DFT results

tetragonal TaPd<sub>6</sub>Al (P4/mmm); EAM (force field); elastic constant C<sub>44</sub> 57.35 GPa; Poisson's ratio (Voigt–Reuss–Hill average) 0.432; longitudinal sound speed in the polycrystalline material 3.962 km s⁻¹; polycrystalline transverse sound velocity 1.371 km s⁻¹; θ<sub>D</sub>^el 186.4 K